NbBa₂N₃ [C2/c] by r²SCAN → maximum polar-mode LO frequency ω_LO 900 1/cm